At the RPBE level, atomic Cl adsorbed on Ir(111), with a quarter layer of O in fcc hollows (2×2) (coverage 0.98 per nm²) shows a d_min(Cl_ads-Ir_surf) of 2.33 Å. According to r²SCAN+rVV10, HfCl4 adsorbed on bare IrO2(110) (coverage 0.83 per nm², intact) (remark: partly dissociated, with a bond stretched by over 18%; the thin slab distorts; at best metastable, as a reacted form is lower in r2SCAN+rVV10) has a d_min(Cl_ads-Ir_surf) of 2.33 Å, a d_min(Hf_ads-O_surf) of 2.08 Å and a largest Δd(Hf-Cl) on adsorption of 0.485 Å.